BaSr2LaPt (space group P4/mmm); r²SCAN; minimum La–Pt interatomic distance: 2.83 angstrom; minimum Sr–Pt interatomic distance: 3.11 angstrom; minimum Ba–Sr interatomic distance: 4.21 angstrom
Fe2Rh3Pt4 (space group C2/m); r²SCAN; density of states at the Fermi level: 0.89 per eV per atom
La2Pt9Al (space group Cmmm); r²SCAN; R at λ = 450 nm: 57 %; R at λ = 550 nm: 62 %; R at λ = 633 nm: 63 %; R at λ = 650 nm: 63 %
HfRe2 (space group P63/mmc); r²SCAN; σ_abs/V for a small spherical nanoparticle in water at λ = 400–700 nm: 11 μm²/μm³; σ_abs/V for a small spherical nanoparticle in water at λ = 700–1350 nm: 3.4 μm²/μm³